First-principles data

[DFT (PBE)] WTe2, sheet, +1.5% biaxial strain in its plane: hole mass (harmonic mean over directions) = 0.387 m_e, energy relative to the unstrained cell = 4.277 meV/atom, mean in-plane stress, positive in tension = 1.478 N/m